DFT results

When LiHC2O2 in #2 is calculated with r2SCAN meta-GGA, the elastic constant (C44) is 24.9 GPa, the elastic constant (C55) is 25.9 GPa, the elastic constant (C66) is 11.8 GPa, the elastic constant (C14) is 5.2 GPa, the elastic constant (C15) is 7.8 GPa and the elastic constant (C16) is -1.1 GPa. We ran r²SCAN+rVV10 on C6H18O6OsP3S6 in #15 and found that its electrons per atom (filled shells, Os 5d) is 6.7, its band centre from the valence band top (filled shells, Os 5d) is -2.25 eV, its electrons per atom (filled shells, H 1s) is 0.6, its band centre from the valence band top (filled shells, H 1s) is -6.32 eV, its electrons per atom (filled shells, C 2p) is 3.0 and its band centre from the valence band top (filled shells, C 2p) is -6.93 eV. When Sr2Cu2Ga in Immm is calculated with r2SCAN meta-GGA, the field gradient Vzz (Sr) is -2.16 ×10²¹ V/m², the field gradient's asymmetry (Sr) is 0.74, the quadrupole coupling size (Sr) is 15.9 MHz, the highest NQR line (Sr) is 2.53 MHz, the field gradient Vzz (Cu) is 5.60 ×10²¹ V/m² and the field gradient's asymmetry (Cu) is 0.12. We ran r²SCAN shifted to the HSE06 gap + SOC on KPbSb in #186 and found that its refractive index at 589 nm (across c) is 4.08 and its refractive index at 589 nm (along c) is 2.92. We ran r²SCAN+rVV10 on Ba2CaAg2S4 in C2/m and found that its elastic constant (C11) is 94.2 GPa, its elastic constant (C12) is 31.3 GPa, its elastic constant (C13) is 35.1 GPa, its elastic constant (C22) is 104 GPa, its elastic constant (C23) is 37.9 GPa and its elastic constant (C33) is 106 GPa. We ran r2SCAN meta-GGA on CdCrSnS4 in #74 and found that its field gradient Vzz (Cd) is 3.94 ×10²¹ V/m², its field gradient's asymmetry (Cd) is 0.04, its field gradient Vzz (Cr) is -1.98 ×10²¹ V/m², its field gradient's asymmetry (Cr) is 0.57, its quadrupole coupling size (Cr) is 7.17 MHz and its highest NQR line (Cr) is 3.77 MHz. We ran r2SCAN meta-GGA on La3MgAl in #63 and found that its states at the Fermi level is 0.68 per eV per atom. When Y3Ni2Al7 in #166 is calculated with r2SCAN meta-GGA, the absorption of a small sphere in water (400 to 700 nm) is 12 μm²/μm³ and the absorption of a small sphere in water (700 to 1350 nm) is 6.6 μm²/μm³. We ran r2SCAN meta-GGA on V2CoRh in P4/mmm and found that its mean interband ε2 from 800 to 2500 nm is 40. We ran r2SCAN meta-GGA on Ni3In in I4/mmm and found that its nearest neighbours (Ni–In) is 2.58 Å and its nearest neighbours (Ni–Ni) is 2.58 Å. When ordered Sr0.5Ca0.5PdGa in #164 is calculated with r2SCAN meta-GGA, the computed band gap is 0.00 eV. We ran r²SCAN+U on wurtzite CoO and found that its electrons per atom (filled shells, Co 3d) is 7.2, its band centre from the valence band top (filled shells, Co 3d) is -2.99 eV, its electrons per atom (filled shells, O 2p) is 5.3 and its band centre from the valence band top (filled shells, O 2p) is -3.99 eV.